## cesium oxide (Pnma, No. 62)
r2SCAN+rVV10 results
volumetric mass density: 4.83 g/cm³
signed distance to the hull of all other phases (positive above): 36 meV atom⁻¹
cohesive energy of the solid: 2.63 eV atom⁻¹
expt.: Cs2O (R-3m): cohesive energy 179.6 kcal/mol (experimental atomization energy per formula unit); Cs2O (hexagonal, R-3m): density 4.65 g/cm³ (298 K)

## NaBiSe2 (P41212, No. 92)
r²SCAN results
net magnetization: 0.00 Bohr magnetons per atom

## molybdenum digermanide (Pnma, No. 62), interstitial hydrogen atom (H_i)
r²SCAN results
binding energy (BE) of one additional H atom: -0.72 eV
excess volume of the cell with one added H atom over the pristine cell: 3.3 Å3
net spin moment change of the simulation cell after inserting one hydrogen atom: 0.00 μ_B

## Hf3Pb2C2 (P-3m1, No. 164)
r²SCAN results
volumetric mass density: 11.94 g/cm³
cohesive energy of the solid: 6.34 eV atom⁻¹
D(E_F): 0.624 per eV per atom

## CsSbSe2 (C2/c, No. 15)
r²SCAN results
net magnetization: 0.00 Bohr magnetons per atom

## GaTi15O32 (Cm, No. 8)
r2SCAN+U results
bulk modulus: 191 GPa

## KTiW2Si6N12 (P-62m, No. 189)
r²SCAN results
bulk modulus: 113 GPa

## Co2NbSn (Fm-3m)
r²SCAN results
modulus of rigidity: 85 GPa
elastic modulus: 222 GPa

## ZrSn3O8 (P-421m, No. 113)
r²SCAN results
calculated VBM–CBM gap: 2.38 eV

## CsHf4O7N (P42/m, No. 84)
HSE06 results
calculated smallest direct gap: 4.94 eV

## Sr2GaMoO5N (010) surface (Cc, No. 9)
r²SCAN results
surface energy: 0.50 J/m^2

## SnV2CS2 (P-3m1, No. 164)
r²SCAN results
bulk modulus: 110 GPa

## Tl2Ti2O5 (C2/m, No. 12)
r2SCAN+U+rVV10 results
bulk modulus: 75 GPa

## Ti6InGa (Fm-3m)
r²SCAN results
modulus of rigidity: 62 GPa
elastic modulus: 157 GPa

## Y3Pd6Al2 (Im-3m, No. 229), interstitial hydrogen atom (H_i)
r²SCAN results
binding energy (BE) of one additional H atom: 0.73 eV
excess volume of the cell with one added H atom over the pristine cell: -4.6 Å3
net spin moment change of the simulation cell after inserting one hydrogen atom: 0.00 μ_B

## ordered OsAs0.5P1.5 (Pm, No. 6)
r2SCAN+rVV10 results
formation enthalpy: -0.52 eV atom⁻¹

## La4C3 (I-43d, No. 220)
r2SCAN+rVV10 results
net magnetization: 0.00 Bohr magnetons per atom

## ThHfO4 (P2/c, No. 13)
HSE06 results
calculated smallest direct gap: 6.47 eV

## Ca3In2P4 (Pnnm, No. 58)
HSE06 results
calculated VBM–CBM gap: 1.48 eV

## ZrTa2B4As2 (Immm, No. 71)
r²SCAN results
formation enthalpy: -0.61 eV atom⁻¹

## GaTaO4 (Pbcn), (001) surface
r²SCAN results
VBM depth below vacuum: 8.06 eV

## Hf2Zr2Tl3B3 (P3m1, No. 156)
r²SCAN results
volume: 17.8 Å³ per atom

## Cs8PdI6 (I4/mmm, No. 139)
r2SCAN+rVV10 results
modulus of rigidity: 7 GPa
elastic modulus: 18 GPa

## SrCa2GeS4 (P21/c)
r²SCAN results
static dielectric constant for point-charge screening: 15.7

## Ti3GeO8 (P-4m2, No. 115)
r2SCAN+U results
volume: 11.2 Å³ per atom

## TiO2 (Fmm2)
r²SCAN results
bulk modulus: 198 GPa
expt.: TiO2 (rutile, P42/mnm): bulk modulus 216 GPa

## Ru3Nb4O14 (P42/mnm), (101) surface
r²SCAN results
workfunction: 5.40 eV

## NiCu2Sn3 (R-3c, No. 167)
r²SCAN results
formation enthalpy: -0.07 eV atom⁻¹

## ordered GaSb0.25As0.25P0.5 (Pmn21, No. 31)
r2SCAN+rVV10 results
volume: 22.6 Å³ per atom

## In12Ga11Ge2P23 (Amm2, No. 38), spin-restricted
r2SCANh results
volume: 22.9 Å³ per atom

## NiIrSb2 (Pnnm, No. 58)
r2SCAN+rVV10 results
formation enthalpy: -0.29 eV atom⁻¹

## Ti3NbN4 (Cmmm), (201) surface
r²SCAN results
surface energy: 1.40 J/m^2